Simulation summary

Crystal & Symmetry & System & Method & Remark & Surface energy [J m-2] \\
\hline
Sr$_4$Sb$_2$Se & Cc & (22-1) slab & r2SCAN+rVV10 & - & 0.71 \\
AlN & F-43m & (110) surface & r2SCAN+rVV10 & - & 2.72 \\
C$_{14}$H$_3$F$_4$ & P-6 & (0001) slab & r²SCAN & - & 0.13 \\
CoGa$_4$Al & I4/mcm & (211) slab, spin polarisation off & r²SCAN & - & 1.06 \\
Fe$_3$CoSi$_4$ & P1 & (1-11) slab & r²SCAN & - & 2.22 \\
chalcopyrite ZnGeSb$_2$ & - & (103) slab & r2SCAN+rVV10 & may be polar & 0.78 \\
PdTe & R3m & (41-50) slab & r²SCAN & - & 0.52 \\
Ag$_2$ScInS$_4$ & Imma & (110) slab & r²SCAN & - & 0.39 \\